First-principles data

With DFT-r2SCAN, we obtain for La21Mn8In7C12 (Fm-3m, No. 225) a formation energy of -0.39 eV per atom.

Calculations on Y2MgAg (Fm-3m, No. 225) with DFT-r2SCAN yield a formation energy of -0.16 eV per atom.

Calculations on CsCaTmCl6 (P312) with r2SCAN+rVV10 yield a formation energy of -2.68 eV per atom.

With DFT-r2SCAN, we obtain for Ti2CrCoIr2Ga2 (P-4m2, No. 115) a formation energy of -0.68 eV per atom.

Calculations on Ca3PtGa3Si2 (P-62m, No. 189) with DFT-r2SCAN yield a formation energy of -0.67 eV per atom.

With r2SCAN+rVV10, we obtain for C9H9F3N4O4 (P-1, No. 2) a formation energy of -0.61 eV per atom.

Calculations on C2H6NaO3PSe (P2_1/c, No. 14) with r2SCAN+rVV10 yield a formation energy of -0.88 eV per atom.

With r2SCAN+rVV10, we obtain for hcp Ar (P63/mmc) a formation energy of -0.11 eV per atom.

With DFT-r2SCAN, we obtain for V6Mo5Al (Immm, No. 71) a formation energy of -0.17 eV per atom.

Calculations on Y4Nb2Sn3C3 (C2/c) with DFT-r2SCAN yield a formation energy of -0.66 eV per atom.

With r2SCAN+rVV10, we obtain for Pb2Cu(OH)2Cl3 (I4_1/acd, No. 142) a formation energy of -1.20 eV per atom.

Calculations on Sr3In2Sn4 (C2/m, No. 12) with DFT-r2SCAN yield a formation energy of -0.59 eV per atom.

With r2SCAN+U, we obtain for Mg2CoV2O8 (Cmce, No. 64) a formation energy of -2.49 eV per atom.

Calculations on Cs2NaBi (Cmcm, No. 63) with r2SCAN+rVV10 yield a formation energy of -0.52 eV per atom.

With DFT-r2SCAN, we obtain for Sr2Rh3Ge5 (Ibam, No. 72) a formation energy of -0.68 eV per atom.

With DFT-r2SCAN, we obtain for Sc2NiP (P2_1/m, No. 11) a formation energy of -1.06 eV per atom.